Computed values

We ran r2SCAN on tetragonal BaGa4Ge3 in P4/mmm and found that its CIELAB lightness is 83, its colour parameter a* is 3, its CIELAB yellow-blue coordinate b* is -1 and its chroma in the CIE L*a*b* colour space is 3.

When tetragonal Al2MnTa in P4mm is calculated with r2SCAN, the CIELAB lightness is 78, the colour parameter a* is -1, the CIELAB yellow-blue coordinate b* is -3 and the chroma in the CIE L*a*b* colour space is 3.